Calculated properties

Formula	Space group	Case	Theory	Hole effective mass (harmonic mean over directions) [m0]
orthorhombic silicon(IV) selenide	Ibam	-1.5% isotropic strain within the (100) plane	GLLB-SC	1.388